Simulation summary

According to r2SCAN+rVV10, Rb3Tl2Br9 (P-3m1) has an average volume of rubidium atoms by Bader partitioning of 30.8 Å3, an average volume of thallium atoms by Bader partitioning of 19.4 Å3 and an average volume of bromine atoms by Bader partitioning of 38.4 Å3.

At the r2SCAN+rVV10 level, Cl6GaIn2Tl (#146) shows a basal-plane hole effective mass of 2.5 m_0 and a m*_h,∥c of 2.3 m_0.

At the r²SCAN level, Ti3W (#11) shows a C11 of 178 GPa, a C12 of 114 GPa, a C13 of 103 GPa, a C22 of 221 GPa, a C23 of 103 GPa and a C33 of 202 GPa.

According to r²SCAN, Ni3Y2 (#71) has a magnetization of 0.029 T and an electron spin polarisation at ε_F of -4 %.

At the r²SCAN level, Ca2Ge3Pt4Ta (#115) shows a real part of the relative permittivity at 633 nm of 3.7 and an imaginary part of the dielectric function at 633 nm of 16.

At the r²SCAN level, Cu2MgP2 (#164) shows a C11 of 133 GPa, a C12 of 78.5 GPa, a C13 of 72.9 GPa, a C33 of 133 GPa, a C44 of 35.9 GPa and a C14 of 13.5 GPa.

According to r²SCAN, B4Hf2Ru5 (#55) has an atomic volume of 11.8 Å3/atom.

At the r²SCAN level, La4GaSiN (Cmcm) shows a 450 nm reflectance of 43 %, a 550 nm reflectance of 46 %, a 633 nm reflectance of 45 % and a 650 nm reflectance of 45 %.